Simulation summary

With DFT-r2SCAN, we obtain for the (001) surface of Mn3Co4Ga in I4/mmm a specific surface energy of 1.98 J m-2.

Calculations on a neutral O vacancy in ZnSc₂O₄ in Fd-3m with DFT-r2SCAN yield a total magnetic moment difference (cell with one vacancy minus perfect cell) of 0.00 Bohr magnetons.

With DFT-r2SCAN, we obtain for the (111) surface of Zr2TaGe2 in P4/mbm a work function φ of 4.13 eV.

With r2SCAN+rVV10, we obtain for Sr2Bi2Se5 in P-3m1 an interlayer sliding barrier of 2.85 meV/Å² and a barrier height for layer gliding (at the higher-barrier gap where there are two) of 2.85 meV/Å².

Calculations on an interstitial H atom in HfSi₂O₆ in C2/c with DFT-r2SCAN yield a binding energy for single-H insertion of -2.42 eV, a partial atomic volume of a single added H atom of 2.3 Å³ and a net cell magnetic moment change ΔM for one added H atom of 1 Bohr magnetons.

With DFT-r2SCAN, we obtain for Mn₃Zn₅ in Cmmm a mean atomic volume of 14.1 Å^3/atom.

Calculations on Ca₂Ga₂Se₂S₃ in P-3m1 with r2SCAN+rVV10 yield a G of 21 GPa and a modulus of elasticity in tension of 54 GPa.

Calculations on a (010) slab of CsGaS₂-mC16 with RPBE (remark: relaxed again to an a axis 10% longer than its try's) yield an Ead of C using RPBE of 4.17 eV.